First-principles data

Calculations on Sc2Ti11Mo8Pt3B24 in Pmmm with DFT (r2SCAN) yield a shear elastic modulus of 176 GPa and a Young's modulus of 429 GPa.